{"compound": "monoclinic InSr₂Zn₃", "space_group": "Cm", "method": "phonons alone in r2SCAN, at 300 K", "electron MFP at 300 K (r²SCAN, incl. SOC correction if any) [nm]": 6.0, "resistivity due to phonon scattering at 300 K, calculated with the r2SCAN functional and any correction for spin-orbit interaction [μΩ-cm]": 46.43}
{"compound": "tetragonal SnZr₈", "space_group": "I4/mmm", "method": "the Boltzmann equation for a metal (on r2SCAN's electron-phonon coupling, with PBEsol's spin-orbit correction)", "electron MFP at 300 K (r²SCAN, incl. SOC correction if any) [nm]": 2.0, "phonon-limited electrical resistivity at 300 K [μΩ-cm]": 90.60, "300 K resistivity of 8-nm-wide square nanowires from r2SCAN, corrected for spin-orbit interaction where applicable [μΩ-cm]": 105.2, "r2SCAN Drude scattering time τ of electrons at 300 K, including any SOC correction [fs]": 5.7, "resistivity anisotropy ρ_max/ρ_min (r2SCAN, with any spin-orbit correction)": 1.19, "phonon-limited resistivity at 300 K along the most conductive direction (r2SCAN, with any spin-orbit correction) [μΩ-cm]": 85.82}
{"compound": "cubic Ta₃Zn", "space_group": "Fm-3m", "method": "the Boltzmann equation for a metal (on r2SCAN's electron-phonon coupling, with PBEsol's spin-orbit correction)", "electron MFP at 300 K (r²SCAN, incl. SOC correction if any) [nm]": 2.2, "phonon-limited electrical resistivity at 300 K [μΩ-cm]": 70.26, "300 K resistivity of 8-nm-wide square nanowires from r2SCAN, corrected for spin-orbit interaction where applicable [μΩ-cm]": 84.5, "r2SCAN Drude scattering time τ of electrons at 300 K, including any SOC correction [fs]": 6.4, "resistivity anisotropy ρ_max/ρ_min (r2SCAN, with any spin-orbit correction)": 1.00, "phonon-limited resistivity at 300 K along the most conductive direction (r2SCAN, with any spin-orbit correction) [μΩ-cm]": 70.26}
{"compound": "orthorhombic Rh₃Te₂", "space_group": "Cmcm", "method": "the Boltzmann equation for a metal (on r2SCAN's electron-phonon coupling, with PBEsol's spin-orbit correction)", "electron MFP at 300 K (r²SCAN, incl. SOC correction if any) [nm]": 3.5, "resistivity due to phonon scattering at 300 K, calculated with the r2SCAN functional and any correction for spin-orbit interaction [μΩ-cm]": 56.56, "300 K resistivity of 8-nm-wide square nanowires from r2SCAN, corrected for spin-orbit interaction where applicable [μΩ-cm]": 44.0, "τ_Drude(300 K) [fs]": 6.91, "resistivity anisotropy ρ_max/ρ_min (r2SCAN, with any spin-orbit correction)": 2.69, "phonon-limited resistivity at 300 K along the most conductive direction (r2SCAN, with any spin-orbit correction) [μΩ-cm]": 33.09}
{"compound": "tetragonal InPt₂Y₂", "space_group": "P4/mbm", "method": "the Boltzmann equation for a metal (on r2SCAN's electron-phonon coupling, with PBEsol's spin-orbit correction)", "electron MFP at 300 K (r²SCAN, incl. SOC correction if any) [nm]": 4.3, "resistivity due to phonon scattering at 300 K, calculated with the r2SCAN functional and any correction for spin-orbit interaction [μΩ-cm]": 49.41, "300 K resistivity of 8-nm-wide square nanowires from r2SCAN, corrected for spin-orbit interaction where applicable [μΩ-cm]": 45.2, "r2SCAN Drude scattering time τ of electrons at 300 K, including any SOC correction [fs]": 6.9, "ratio of the largest to the smallest principal resistivity": 1.45, "electrical resistivity due to phonon scattering at 300 K along the least resistive direction [μΩ-cm]": 39.13}
{"compound": "orthorhombic C₂Nb₄Sn", "space_group": "Cmcm", "method": "the Boltzmann equation for a metal (on r2SCAN's electron-phonon coupling, with PBEsol's spin-orbit correction)", "electron MFP at 300 K (r²SCAN, incl. SOC correction if any) [nm]": 2.3, "resistivity due to phonon scattering at 300 K, calculated with the r2SCAN functional and any correction for spin-orbit interaction [μΩ-cm]": 89.01, "300 K resistivity of 8-nm-wide square nanowires from r2SCAN, corrected for spin-orbit interaction where applicable [μΩ-cm]": 79.3, "r2SCAN Drude scattering time τ of electrons at 300 K, including any SOC correction [fs]": 6.2, "ratio of the largest to the smallest principal resistivity": 1.66, "electrical resistivity due to phonon scattering at 300 K along the least resistive direction [μΩ-cm]": 66.52}
{"compound": "orthorhombic zirconium monogermanide (ZrGe)", "space_group": "Pnma", "method": "phonons alone in r2SCAN, at 300 K", "electron MFP at 300 K (r²SCAN, incl. SOC correction if any) [nm]": 17.0, "resistivity due to phonon scattering at 300 K, calculated with the r2SCAN functional and any correction for spin-orbit interaction [μΩ-cm]": 27.09}
{"compound": "monoclinic OZn₂Zr₄", "space_group": "C2/m", "method": "phonons alone in r2SCAN, at 300 K", "electron MFP at 300 K (r²SCAN, incl. SOC correction if any) [nm]": 1.8, "phonon-limited electrical resistivity at 300 K [μΩ-cm]": 84.45}
{"compound": "cubic HfSb", "space_group": "P2₁3", "method": "the Boltzmann equation for a metal (on r2SCAN's electron-phonon coupling, with PBEsol's spin-orbit correction)", "electron MFP at 300 K (r²SCAN, incl. SOC correction if any) [nm]": 8.7, "resistivity due to phonon scattering at 300 K, calculated with the r2SCAN functional and any correction for spin-orbit interaction [μΩ-cm]": 23.18, "300 K resistivity of 8-nm-wide square nanowires from r2SCAN, corrected for spin-orbit interaction where applicable [μΩ-cm]": 43.2, "τ_Drude(300 K) [fs]": 13.7, "resistivity anisotropy ρ_max/ρ_min (r2SCAN, with any spin-orbit correction)": 1.00, "phonon-limited resistivity at 300 K along the most conductive direction (r2SCAN, with any spin-orbit correction) [μΩ-cm]": 23.18}
{"compound": "trigonal GeS₂Y₃", "space_group": "P-3m1", "method": "phonons alone in r2SCAN, at 300 K", "electron MFP at 300 K (r²SCAN, incl. SOC correction if any) [nm]": 6.3, "resistivity due to phonon scattering at 300 K, calculated with the r2SCAN functional and any correction for spin-orbit interaction [μΩ-cm]": 37.20}
{"compound": "3R-calcium disilicide", "method": "phonons alone in r2SCAN, at 300 K", "electron MFP at 300 K (r²SCAN, incl. SOC correction if any) [nm]": 14.8, "resistivity due to phonon scattering at 300 K, calculated with the r2SCAN functional and any correction for spin-orbit interaction [μΩ-cm]": 40.81}
{"compound": "hexagonal Hf₂InP", "space_group": "P6₃/mmc", "method": "the Boltzmann equation for a metal (on r2SCAN's electron-phonon coupling, with PBEsol's spin-orbit correction)", "electron MFP at 300 K (r²SCAN, incl. SOC correction if any) [nm]": 9.9, "resistivity due to phonon scattering at 300 K, calculated with the r2SCAN functional and any correction for spin-orbit interaction [μΩ-cm]": 31.02, "300 K resistivity of 8-nm-wide square nanowires from r2SCAN, corrected for spin-orbit interaction where applicable [μΩ-cm]": 37.1, "τ_Drude(300 K) [fs]": 17.3, "resistivity anisotropy ρ_max/ρ_min (r2SCAN, with any spin-orbit correction)": 1.59, "phonon-limited resistivity at 300 K along the most conductive direction (r2SCAN, with any spin-orbit correction) [μΩ-cm]": 23.38}
{"compound": "monoclinic C₃Ta₂Ti₂", "space_group": "C2/m", "method": "the Boltzmann equation for a metal (on r2SCAN's electron-phonon coupling, with PBEsol's spin-orbit correction)", "electron MFP at 300 K (r²SCAN, incl. SOC correction if any) [nm]": 10.3, "phonon-limited electrical resistivity at 300 K [μΩ-cm]": 30.69, "300 K resistivity of 8-nm-wide square nanowires from r2SCAN, corrected for spin-orbit interaction where applicable [μΩ-cm]": 54.0, "r2SCAN Drude scattering time τ of electrons at 300 K, including any SOC correction [fs]": 24.9, "resistivity anisotropy ρ_max/ρ_min (r2SCAN, with any spin-orbit correction)": 1.40, "phonon-limited resistivity at 300 K along the most conductive direction (r2SCAN, with any spin-orbit correction) [μΩ-cm]": 25.23}
{"compound": "orthorhombic CScTa", "space_group": "Pmmn", "method": "the Boltzmann equation for a metal (on r2SCAN's electron-phonon coupling, with PBEsol's spin-orbit correction)", "electron MFP at 300 K (r²SCAN, incl. SOC correction if any) [nm]": 10.7, "phonon-limited electrical resistivity at 300 K [μΩ-cm]": 22.62, "300 K resistivity of 8-nm-wide square nanowires from r2SCAN, corrected for spin-orbit interaction where applicable [μΩ-cm]": 26.6, "r2SCAN Drude scattering time τ of electrons at 300 K, including any SOC correction [fs]": 19.0, "resistivity anisotropy ρ_max/ρ_min (r2SCAN, with any spin-orbit correction)": 5.70, "phonon-limited resistivity at 300 K along the most conductive direction (r2SCAN, with any spin-orbit correction) [μΩ-cm]": 14.13}
{"compound": "Mo2Si", "space_group": "I4/mcm", "method": "phonons alone in r2SCAN, at 300 K", "electron MFP at 300 K (r²SCAN, incl. SOC correction if any) [nm]": 3.1, "phonon-limited electrical resistivity at 300 K [μΩ-cm]": 34.52}
{"compound": "trigonal Ca₂RhZn₆", "space_group": "P-3m1", "method": "phonons alone in r2SCAN, at 300 K", "electron MFP at 300 K (r²SCAN, incl. SOC correction if any) [nm]": 7.1, "phonon-limited electrical resistivity at 300 K [μΩ-cm]": 22.89}